Calculated properties

(-111)-oriented monoclinic HfO2 with a hydroxylated surface holding 2.3 terminal OH, 2.3 bridged OH and 2.3 H2O per square nanometre, surface Hf atom (bonded to 6 O, and to Br of the adsorbate; 1.9 Å below the adsorbate-free surface's top heavy atom) beside reacted HBr (split into Br (on Hf) and H (on O)), coverage 0.76 per nm² / r²SCAN ΔSCF on r²SCAN+rVV10 geometries (remark: its lab check passed, but had no case like this; other products may be lower; less sure for a transition metal in a compound) / Hf 4f7/2 binding energy shift relative to the substrate peak: 0.17 eV / Hf 4f7/2 CLS in the initial-state approximation, relative to the substrate peak: 0.15 eV / final-state contribution to the Hf 4f7/2 core-level shift relative to the substrate peak: 0.02 eV